DFT results

compound, symmetry, case, functional, remark, result
"Si-C bond breaking in the SiF3-CH(SiH3)2 model cluster for SiC or SiCO (etch species: HF2⁻, solvent: water)", -, "3 extra explicit H2O, [etchant] = 1 M, associative pathway", PBE0-D3(BJ)/SMD//B3LYP-D4, this method missed its lab check, "product-complex free energy at 25 °C, referenced to the free reactants -96.8 kJ mol⁻¹"
CuAl2 (copper dialuminide), I4/mcm, "vacancy-mediated migration of Cr, Al-site substitutional–vacancy pair, vacancy also on the Al site", PBEsol on r2SCAN geometries, not checked against measurements; an upper bound; activation energies built on it missed their lab check, "in-plane migration barrier, (110) plane 0.98 eV; upper-bound activation energy for migration in three dimensions 1.75 eV; peak energy of the highest impurity–vacancy exchange step, measured from the most strongly bound impurity–vacancy pair 0.93 eV"